Simulation summary

Within BEEF-vdW, the (100) surface plane of Y2ScIn2 [P4/mbm] (film 3.9 angstroms in thickness) is found to have a work function of 3.41 eV. Within OFR2, LaYP2 [P4/mmm] is found to have a density of states within about 0.4 eV of the Fermi level of 0.125 states/eV per atom.